{"formula": "amorphous HfO2 layer between (110)-oriented tungsten electrodes with an additional 6.2 oxygen atoms per square nanometre", "case": "O atom (bonded to 3 W at 2.06 to 2.35 Å and 1 Hf at 2.06 Å; 2.6 Å from the defect's centre; 1.4 Å outside the electrode's outer plane) at interstitial O (1.3 Å outside the electrode's outer plane) in a stack", "xc": "PBEsol ΔSCF on r²SCAN geometries", "remark": "atoms' shifts narrowly missed their lab check; one small model of the interface; the stack has a lower, rebuilt form; includes a wider rearrangement of the stack; the shift's zero is unsure by a few tenths of an eV", "O 1s CLS vs. the mean BE 3–5.5 Å from the metal in defect-free a-HfO2 [eV]": 0.21, "initial-state binding-energy shift ΔE_init of O 1s w.r.t. the site average in pristine a-HfO2 at a distance of 3 to 5.5 Å from the metal [eV]": 0.85, "final-state component of the O 1s CLS vs. the mean line in defect-free a-HfO2 at 3–5.5 Å from the metal [eV]": -0.64}